First-principles data

Al(IO3)3 (11-20) (#173), terminated by O over IO, a half-occupied layer of O, O, 2 I, a half-occupied layer of O, O, O and O
functional: r2SCAN meta-GGA
surface energy σ: 0.6 J m⁻²

V2O5 (C2/m), (311) surface, ending in half a plane of O over V, half a plane of O and O
functional: r²SCAN+rVV10
surface energy σ: 0.5 J m⁻²

Y3CuO6 (1-10) (#2), terminated by O over O and O
functional: r2SCAN meta-GGA
surface energy σ: 1.0 J m⁻²

chalcocyanite (CuSO4), (011) face, terminated by a half-occupied layer of CuO2 over O
functional: r2SCAN meta-GGA
surface energy σ: 0.4 J m⁻²

Ag3AsO4 (100) (#218), terminated by a half-occupied layer of Ag over 2 O
functional: r2SCAN meta-GGA
surface energy σ: 0.5 J m⁻²

Ag6PtF12 (10-11) (#148), terminated by F over AgF
functional: r2SCAN meta-GGA
surface energy σ: 0.4 J m⁻²

Na2Zn(OH)4 (010) (#14), terminated by H over O, OH2, Na and OH
functional: r2SCAN meta-GGA
surface energy σ: 0.5 J m⁻²

CuWO4 (001) (#2), terminated by O over Cu
functional: r2SCAN meta-GGA
surface energy σ: 0.5 J m⁻²

Nb9Ni4Ge (I4/mcm), (100) surface, ending in half a plane of NbGe over Nb
functional: r2SCAN meta-GGA
surface energy σ: 2.7 J m⁻²

TaIr (001) (#51), terminated by Ta over 2 Ir
functional: r2SCAN meta-GGA
surface energy σ: 2.6 J m⁻²

SmZnTl (P63/mmc), (20-23) surface, ending in half a plane of Sm over Zn
functional: r2SCAN meta-GGA
surface energy σ: 1.1 J m⁻²

YAlSi2 (10-12) (#164), terminated by Al over YSi2
functional: r2SCAN meta-GGA
surface energy σ: 0.8 J m⁻²

YMg4Cu (010) (#65), terminated by 2 Mg over 3 Mg
functional: r2SCAN meta-GGA
surface energy σ: 0.9 J m⁻²

Ba3In2P4 (101) (#15), terminated by In over P
functional: r²SCAN+rVV10
surface energy σ: 0.6 J m⁻²

La3FeO7 (001) (#63), terminated by a half-occupied layer of LaFe over 2 O
functional: r2SCAN meta-GGA
surface energy σ: 0.9 J m⁻²

GdCu2Si2 (101) (#139), terminated by a half-occupied layer of Gd over Cu
functional: r2SCAN meta-GGA
surface energy σ: 1.7 J m⁻²